Simulation summary

When AlCl adsorbed on Al/Rh-terminated RhAl(110) precovered with 5.9 Cl per nm² (1.01 nm² cell) is calculated with optB88-vdW//rev-vdW-DF2 (remark: the same calculation in rev-vdW-DF2 missed its lab check on clean surfaces; an adsorbed state may be short-lived), the energy of adsorption (negative = exothermic) is -2.41 eV and the change in adsorbate binding energy from the clean surface (positive = weakened, negative = strengthened) is 0.55 eV. We ran r2SCAN on HSE06 geometries on a substitutional Sr impurity at the Al site in wurtzite aluminum nitride (space group P63mc) (charge 0, spin 1/2, about Cs symmetry, nucleus: Al with 4 N at 1.87 to 1.90 Å, 3.19 Å from the atom with the most spin) (remark: the isotropic part lacks core polarization) and found that its ²⁷Al isotropic hyperfine coupling constant is 1.00 MHz and its ²⁷Al dipolar hyperfine coupling b (A_∥ = a_iso + 2b) is 0.70 MHz. We ran LAK with a full core hole on r2SCAN geometries on an O atom (neighbours Ga at 1.94 Å (which has 4 O), Ga at 2.00 Å (4 O), In at 2.16 Å (6 O), In at 2.52 Å (6 O); 1.98 Å from the defect) at an O vacancy (charge 0; the missing O was bonded to 1 In and 2 Ga; nearest metals In at 1.6 Å, Ga at 1.8 Å, Ga at 2.1 Å, In at 2.9 Å and In at 3.6 Å) in amorphous In-Ga-Zn-O (In:Ga:Zn = 2:3:1) (broadened by 1 eV, energy scale aligned to the experimental peak of ZnO) (remark: such values missed their lab check; a learned potential made the glass) and found that its onset energy of the oxygen K-edge NEXAFS spectrum at the 0.25 Mb level is 531.83 eV, its normalized first moment of the O K-edge XAS spectrum over 528–548 eV is 538.46 eV, its location of the 1st of 4 maxima in the O K-edge absorption cross-section is 533.6 eV, its photon energy of O K-edge absorption peak 2 of 4 is 537.0 eV, its oxygen K-edge NEXAFS peak position (3rd peak out of 4) is 543.1 eV and its O K-edge XAS peak position (4th of 4 peaks) is 546.8 eV. We ran CCSD(T)//ωB97X-D3(BJ) on the gas-phase dissociative ionization e⁻ + SnCl2(OMe2) → SnCl(OMe2)⁺ + Cl + 2 e⁻ (remark: not checked against measurements) and found that its thermochemical reaction threshold ΔE(0 K) is 10.15 eV. When Al(CH2CHCH2)I2* → AlI2* + CH2CHCH2* on Al-terminated Ni2Al3(10-11) is calculated with optB88-vdW//rev-vdW-DF2 (remark: the same calculation in rev-vdW-DF2 missed its lab check; the barrier may be too low, as DFT didn't follow the whole path), the E_TS − E_IS, with the adsorbed reactant as initial state is 0.75 eV and the transition-state energy relative to the gas-phase reactant is -2.61 eV. When the reaction N2H4* → 2 NH2* on Ru(10-15) precovered with 8.9 O per nm² (1.35 nm² cell) is calculated with r2SCAN+rVV10//rev-vdW-DF2 (remark: the same calculation in rev-vdW-DF2 missed its lab check on clean surfaces' barriers; the layer rearranges into a higher form than its reference, and a lower one may exist; the search may have missed a lower arrangement of the layer), the E_TS − E_IS, with the adsorbed reactant as initial state is 1.28 eV, the activation energy of the reverse reaction from the separately adsorbed products is 2.07 eV and the E_TS(covered) − E_TS(clean), both relative to the gas phase is 0.74 eV. When GaAlAs2 in the P-4m2 structure with 3.12% substitution of As by Si (6.8×10²⁰ cm⁻³) (ordered alloy, neutral dopants in a periodic supercell, undoped r2SCAN lattice parameters, without SOC) is calculated with HSE06 on r2SCAN geometries (remark: this method missed its lab check), the theoretical bandgap shift of the undoped host with the same number of holes and a uniform compensating background is -0.014 eV, the blue shift of the absorption edge of the undoped host at the same hole concentration in jellium is 0.247 eV, the m*_opt (undoped host + jellium, same hole concentration) is 0.468 m_0 and the unscreened free-carrier plasma energy of the dopant-free host under p-type jellium doping to the same carrier concentration is 1.42 eV. We ran HSE06-D3(BJ)//r2SCAN+rVV10 on the ligand transfer F* + SiCl2(CH3)2 → Cl* + SiFCl(CH3)2, which hands Cl to a top Li atom (originally bonded to 5 F) on LiF(100) slab (A = 1.18 nm² per surface cell) (remark: r2SCAN+rVV10 missed its lab check on barriers; a lower path may exist) and found that its E(TS) − E(adsorbed state) is 0.91 eV, its TS energy relative to separated reactants is 0.28 eV and its reverse activation energy from an intermediate is 0.32 eV. We ran HSE06-D3(BJ) on r2SCAN+rVV10 geometries on a bilayer of SnSSe (Se-Sn-S from the bottom) on SnSe2 in AbC CaB stacking (stacking notation starts at the bottom, capitals mark anions, common in-plane lattice imposed on the layers) (remark: not checked against measurements) and found that its Δφ (electrostatic potential in vacuum, above minus below) is -311.8 mV. When randomly placed Re atoms on Rh sites in Rh (space group Fm-3m) (12.0 per 100 lattice sites) is calculated with PBEsol, the root-mean-square displacement of atoms from their ideal lattice positions is 0.03 Å and the greatest principal strain in any simulation cell with respect to the perfect crystal of equal volume, uncertain by ≤2 points is 0.1 %. We ran HSE06 on r2SCAN geometries on an O atom (bonded to 1 Ga and 2 Zn at 1.84 to 1.97 Å) in amorphous In-Ga-Zn-O (In:Ga:Zn = 1:3:6) (defect-free, melt-quenched sample 6) (remark: such values missed their lab check; a learned potential made the glass) and found that its C_Q (e²qQ/h) of ¹⁷O is 5.41 MHz. When a Ga atom (bonded to 5 O; 3.27 Å from the defect) at an O vacancy (charge +2; the missing O was bonded to 3 Ga; nearest metals Ga at 1.7 Å, Ga at 2.0 Å, Ga at 2.8 Å, Ga at 3.3 Å and Ga at 3.3 Å) in Ga2O3 with an amorphous structure is calculated with r²SCAN (remark: such values missed their lab check; a learned potential made the glass; includes a lasting rearrangement of the glass), the NQCC C_Q for Ga-71 is 22.6 MHz and the EFG asymmetry parameter η is 0.38.